Computed values

Pd2EuSi2 [I4/mmm]
functional: DFT-r2SCAN
calculated energy band gap: 0.00 eV

Fe2In2O7H2 [P-3m1]
functional: DFT-r2SCAN
calculated energy band gap: 0.93 eV

wurtz-stannite SnCdLi2S4
functional: an optimally tuned hybrid with spin-orbit coupling
calculated energy band gap: 3.98 eV
measured: optical gap = 3.26 eV (diffuse-reflectance spectroscopy)

Cs3TlF6 [Fm-3m]
functional: G0W0 with spin-orbit coupling
calculated energy band gap: 7.13 eV